With r2SCAN meta-GGA, we obtain for rhombohedral Nb2GaP (R-3m) (same cell size and shape as Zr2GaP) a nearest-neighbor distance averaged over all atoms of 2.609 Å and an average nearest-neighbor distance at the 6-coordinate Nb site of 2.699 Å.
Calculations on tetragonal CaRu2P2 (I4/mmm) (same cell size and shape as CaCo2P2) with r2SCAN meta-GGA yield a nearest-neighbor distance averaged over all atoms of 2.403 Å and an average nearest-neighbor distance at the 4-coordinate Ru site of 2.263 Å.
With r²SCAN+D3(BJ), we obtain for trigonal HfSn2S5Se (P3m1) (same cell size and shape as HfTi2S5Se) a nearest-neighbor distance averaged over all atoms of 2.528 Å and an average nearest-neighbor distance at the 6-coordinate Sn site of 2.546 Å.
With r2SCAN meta-GGA, we obtain for orthorhombic CsRbCaBrI3 (Imm2) (same cell size and shape as CsRbCaClI3) a nearest-neighbor distance averaged over all atoms of 3.174 Å and an average nearest-neighbor distance at the 2-coordinate Br site of 2.681 Å.
Calculations on CsCl-type MnPd (+2% (110) biaxial strain, out-of-plane dimension fixed) with r2SCAN meta-GGA (remark: not the ground state) yield a nearest-neighbor distance averaged over all atoms of 2.712 Å, a shortest center-to-vertex distance in the Pd coordination polyhedron of 2.712 Å and a longest Pd–neighbour distance in the first coordination sphere of 2.748 Å.
With r2SCAN meta-GGA, we obtain for monoclinic ZrO2 (P21/c) (-3.6% uniaxial strain along [010], other dimensions held) a nearest-neighbor distance averaged over all atoms of 2.055 Å, a shortest center-to-vertex distance in the Zr coordination polyhedron of 2.019 Å and a longest Zr–neighbour distance in the first coordination sphere of 2.254 Å.
Calculations on WZ InP (applied [11-20]–[0001] shear of +4.5%) with HSE06 hybrid DFT yield a nearest-neighbor distance averaged over all atoms of 2.545 Å, a shortest center-to-vertex distance in the In coordination polyhedron of 2.545 Å and a longest In–neighbour distance in the first coordination sphere of 2.563 Å.
Calculations on orthorhombic La3As2Se (Immm) (same cell size and shape as La3As2S) with r2SCAN meta-GGA yield a nearest-neighbor distance averaged over all atoms of 3.028 Å and an average nearest-neighbor distance at the 6-coordinate Se site of 3.077 Å.
With r2SCAN meta-GGA, we obtain for rhombohedral Mo2TaVC4 (R-3m) (same cell size and shape as Ti2TaVC4) a nearest-neighbor distance averaged over all atoms of 2.149 Å and an average nearest-neighbor distance at the 6-coordinate Mo site of 2.178 Å.
Calculations on tetragonal ZrTiSi (I4/mmm) (+2.4% (001) biaxial strain, out-of-plane dimension fixed) with r2SCAN meta-GGA yield a nearest-neighbor distance averaged over all atoms of 2.756 Å, a shortest center-to-vertex distance in the Zr coordination polyhedron of 2.824 Å and a longest Zr–neighbour distance in the first coordination sphere of 2.850 Å.
Calculations on KLuSe2 (P-3m1) (+2% biaxial strain in the (10-10) plane, other dimensions held) with r2SCAN meta-GGA yield a nearest-neighbor distance averaged over all atoms of 2.976 Å, a shortest center-to-vertex distance in the K coordination polyhedron of 3.383 Å and a longest K–neighbour distance in the first coordination sphere of 3.397 Å.
With DFT (PBEsol), we obtain for BaSrBi10 (C2/m) (+4.5% shear strain between [010] and [100]) a nearest-neighbor distance averaged over all atoms of 3.215 Å, a shortest center-to-vertex distance in the Sr coordination polyhedron of 3.443 Å and a longest Sr–neighbour distance in the first coordination sphere of 4.222 Å.